DFT results

Crystal, System, Theory, Remark, Result
non-crystalline In-Ga oxide of metal composition In:Ga = 1:1, "O atom (bonded to 1 In and 2 Ga; 2.82 Å from the defect) at interstitial H (charge +1; as a hydroxyl; nearest metals Ga at 2.3 Å, Ga at 2.4 Å, Ga at 2.7 Å, Ga at 2.8 Å and In at 2.9 Å)", HSE06 on r2SCAN geometries, such values missed their lab check; a learned potential made the glass, quadrupole coupling C_Q of ¹⁷O 4.15 MHz
amorphous Ga-Zn oxide (Ga:Zn = 2:1), "O atom (bonded to 2 Ga and 1 Zn; to 3 Ga and 1 Zn without the defect; 3.06 Å from the defect) at an O vacancy (charge +2; the missing O was bonded to 2 Ga and 1 Zn; nearest metals Ga at 2.1 Å, Zn at 2.1 Å, Ga at 2.5 Å, Zn at 2.8 Å and Ga at 3.1 Å)", HSE06 on r2SCAN geometries, such values missed their lab check; a learned potential made the glass; includes a lasting rearrangement of the glass, quadrupole coupling C_Q of ¹⁷O 4.25 MHz
amorphous indium gallium zinc oxide with an atomic ratio of In:Ga:Zn = 3:2:1, "O atom (bonded to 1 Ga and 2 Zn; 3.48 Å from the defect) at an O vacancy holding one H (charge +1; as H on metal; the missing O was bonded to 1 In, 1 Ga and 1 Zn; nearest metals Ga at 1.8 Å, In at 2.1 Å, Zn at 2.3 Å, Ga at 3.1 Å and In at 3.7 Å)", LAK on r2SCAN geometries, such values missed their lab check; a learned potential made the glass, quadrupole coupling C_Q of ¹⁷O 4.73 MHz
non-crystalline In-Ga oxide of metal composition In:Ga = 2:1, "O atom (bonded to 2 In and 2 Ga; 3.41 Å from the defect) at an O vacancy holding one H (charge -1; as H on metal; the missing O was bonded to 2 In and 1 Ga; nearest metals Ga at 1.9 Å, In at 2.1 Å, In at 2.3 Å, In at 3.2 Å and Ga at 3.3 Å)", LAK on r2SCAN geometries, "such values missed their lab check; a learned potential made the glass; metals trap two of the electrons, and in HSE06 such forms are almost never as stable as charge +1", quadrupole coupling C_Q of ¹⁷O -2.55 MHz
amorphous InGaZnO4 (cooled at 3 K/ps), "O atom (bonded to 1 In, 1 Ga and 1 Zn; 3.33 Å from the defect) at interstitial H (charge -1; as H on metal; nearest metals In at 1.8 Å, Zn at 2.5 Å, Ga at 2.9 Å, In at 3.1 Å and Ga at 3.1 Å)", LAK on r2SCAN geometries, such values missed their lab check; a learned potential made the glass; usually not the lowest form at this charge; includes a lasting rearrangement of the glass, quadrupole coupling C_Q of ¹⁷O 4.78 MHz
non-crystalline Ga-Zn oxide of metal composition Ga:Zn = 5:1, "O atom (bonded to 2 Ga and 1 Zn; 3.53 Å from the defect) at interstitial H (charge -1; as H on metal; nearest metals Ga at 1.6 Å, Ga at 2.3 Å, Ga at 2.8 Å, Ga at 2.9 Å and Zn at 3.0 Å)", HSE06 on r2SCAN geometries, such values missed their lab check; a learned potential made the glass; usually not the lowest form at this charge, quadrupole coupling C_Q of ¹⁷O 5.84 MHz
amorphous In-Ga-Zn oxide (In:Ga:Zn = 4:2:3), "O atom (bonded to 1 In, 1 Ga and 1 Zn; 3.18 Å from the defect) at an O vacancy (charge 0; the missing O was bonded to 1 In, 1 Ga and 1 Zn; nearest metals Ga at 1.7 Å, Zn at 1.9 Å, In at 2.4 Å, Zn at 3.0 Å and Zn at 3.5 Å)", LAK on r2SCAN geometries, such values missed their lab check; a learned potential made the glass, quadrupole coupling C_Q of ¹⁷O 4.52 MHz
amorphous In-Ga-Zn oxide (In:Ga:Zn = 1:3:6), "O atom (of a hydroxyl; neighbours Zn at 2.03 Å (which has 5 O), Zn at 2.19 Å (4 O), In at 2.28 Å (6 O); H at 0.982 Å; 0.98 Å from the defect) at an O vacancy holding two H (charge +2; as one H on metal and a hydroxyl; the missing O was bonded to 2 Ga and 1 Zn; nearest metals Ga at 1.8 Å, Ga at 1.9 Å, Zn at 2.6 Å, Zn at 3.2 Å and Ga at 3.4 Å)", HSE06 on r2SCAN geometries, such values missed their lab check; a learned potential made the glass, quadrupole coupling C_Q of ¹⁷O -5.08 MHz; field-gradient asymmetry η 0.60
non-crystalline Ga-Zn oxide of metal composition Ga:Zn = 1:5, "O atom (bonded to 4 Zn; 3.15 Å from the defect) at an O vacancy (charge 0; the missing O was bonded to 1 Ga and 2 Zn; nearest metals Ga at 1.5 Å, Zn at 1.5 Å, Zn at 2.2 Å, Zn at 3.2 Å and Zn at 3.6 Å)", r2SCAN, such values missed their lab check; a learned potential made the glass, quadrupole coupling C_Q of ¹⁷O 2.70 MHz; field-gradient asymmetry η 0.26
amorphous In-Ga oxide (In:Ga = 1:5), "O atom (bonded to 1 In and 2 Ga; 3.63 Å from the defect) at interstitial H (charge -1; as a hydroxyl; nearest metals Ga at 2.6 Å, In at 2.7 Å, Ga at 2.8 Å, Ga at 2.9 Å and Ga at 3.2 Å)", LAK on r2SCAN geometries, "such values missed their lab check; a learned potential made the glass; metals trap two of the electrons, and in HSE06 such forms are almost never as stable as charge +1; includes a lasting rearrangement of the glass", quadrupole coupling C_Q of ¹⁷O 5.15 MHz
non-crystalline In-Zn oxide of metal composition In:Zn = 1:3, "O atom (bonded to 1 In and 2 Zn; to 1 In and 3 Zn without the defect; 3.00 Å from the defect) at an O vacancy holding two H (charge +2; as one H on metal and a hydroxyl; the missing O was bonded to 1 In and 3 Zn; nearest metals In at 1.9 Å, Zn at 2.2 Å, Zn at 2.2 Å, Zn at 2.3 Å and In at 3.3 Å)", HSE06 on r2SCAN geometries, such values missed their lab check; a learned potential made the glass, quadrupole coupling C_Q of ¹⁷O 4.54 MHz
non-crystalline In-Zn oxide of metal composition In:Zn = 1:5, "O atom (bonded to 4 Zn; 3.62 Å from the defect) at interstitial H (charge -1; as a hydroxyl; nearest metals Zn at 2.4 Å, Zn at 2.4 Å, Zn at 2.6 Å, Zn at 2.8 Å and In at 2.9 Å)", r2SCAN, "such values missed their lab check; a learned potential made the glass; it may ionize in a larger cell; metals trap two of the electrons, and in HSE06 such forms are almost never as stable as charge +1", quadrupole coupling C_Q of ¹⁷O 2.27 MHz; field-gradient asymmetry η 0.61
amorphous Ga-Zn oxide (Ga:Zn = 1:1), "O atom (bonded to 3 Ga; 2.64 Å from the defect) at interstitial H (charge -1; as H on metal; nearest metals Ga at 1.5 Å, Zn at 2.1 Å, Ga at 2.7 Å, Zn at 2.9 Å and Ga at 3.1 Å)", r2SCAN, such values missed their lab check; a learned potential made the glass; usually not the lowest form at this charge; includes a lasting rearrangement of the glass, quadrupole coupling C_Q of ¹⁷O 5.04 MHz; field-gradient asymmetry η 0.50
amorphous Ga-Zn oxide (Ga:Zn = 1:2), "O atom (bonded to 2 Ga and 2 Zn; 3.19 Å from the defect) at interstitial H (charge +1; as a hydroxyl; nearest metals Zn at 2.4 Å, Zn at 2.5 Å, Zn at 2.6 Å, Zn at 3.2 Å and Zn at 3.2 Å)", LAK on r2SCAN geometries, such values missed their lab check; a learned potential made the glass, quadrupole coupling C_Q of ¹⁷O 3.68 MHz
amorphous indium gallium zinc oxide with an atomic ratio of In:Ga:Zn = 1:4:1, "O atom (bonded to 3 Ga; 2.68 Å from the defect) at an O vacancy (charge 0; the missing O was bonded to 2 Ga and 1 Zn; nearest metals Ga at 1.5 Å, Ga at 1.6 Å, Zn at 2.7 Å, Ga at 3.0 Å and Ga at 3.5 Å)", r2SCAN, such values missed their lab check; a learned potential made the glass, quadrupole coupling C_Q of ¹⁷O 5.40 MHz; field-gradient asymmetry η 0.18
amorphous indium gallium zinc oxide with an atomic ratio of In:Ga:Zn = 3:1:1, "O atom (bonded to 3 In at 2.04 to 2.23 Å), pristine, quenched model 6", r2SCAN with semicore states, such values missed their lab check; a learned potential made the glass, quadrupole coupling C_Q of ¹⁷O 6.24 MHz